compound & symmetry & method & result \\
\hline
Y6ScZn2 & C2/m & r²SCAN & average Y Bader charge 0.52 e; average Sc Bader charge 1.13 e; average Zn Bader charge -1.94 e \\
Sc2Fe17C2 & C2/m & r²SCAN & average Sc Bader charge 1.67 e; average Fe Bader charge -0.03 e; average C Bader charge -1.45 e \\
LaPd3Bi3 & P63/m & r2SCAN+rVV10 & average La Bader charge 1.60 e; average Pd Bader charge -0.69 e; average Bi Bader charge 0.16 e \\
Sr2PtRuO6 & C2/m & r²SCAN & average Sr Bader charge 1.63 e; average Pt Bader charge 1.51 e; average Ru Bader charge 1.89 e; average O Bader charge -1.11 e \\
Y4MnOSe6 & P63mc & r²SCAN & average Y Bader charge 2.02 e; average Mn Bader charge 1.12 e; average O Bader charge -1.46 e; average Se Bader charge -1.29 e \\
Pt4Zn4Ga3 & Immm & r²SCAN & average Pt Bader charge -1.01 e; average Zn Bader charge 0.48 e; average Ga Bader charge 0.70 e \\
Ce2PaO6 & Immm & r²SCAN & average Ce Bader charge 2.31 e; average Pa Bader charge 2.97 e; average O Bader charge -1.27 e \\
tungsten sulfoselenide & P-3m1 & r2SCAN+rVV10 & average W Bader charge 1.31 e; average Se Bader charge -0.57 e; average S Bader charge -0.74 e \\